formula, space group, system, theory, remark, result
cristobalite-type BPO4, I-4, Cl on O's site, DFT-HSE06, -, (1+/1-) CTL above the VBM 5.55 eV; (1+/1-) CTL below the CBM 3.97 eV
Zn4B6O13, "I-43m, #217", O_{i}, DFT-HSE06, -, (1+/0) CTL above the VBM 0.55 eV; (1+/0) CTL below the CBM 4.93 eV; (0/1-) CTL above the VBM 3.55 eV; (0/1-) CTL below the CBM 1.93 eV; (1-/2-) CTL above the VBM 4.14 eV; (1-/2-) CTL below the CBM 1.34 eV
HgRh2Se4, Fd-3m, Tb on Hg's site, DD-RSH-CAM, further charges may be stable; 4f levels left out, (1+/0) CTL above the VBM 0.92 eV; (1+/0) CTL below the CBM 0.01 eV
stannite Cu2CdSnSe4, "I-42m, #121", Va_{Cu}, r²SCAN with HSE06 band edges, -, (0/1-) CTL above the VBM 0.04 eV; (0/1-) CTL below the CBM 0.57 eV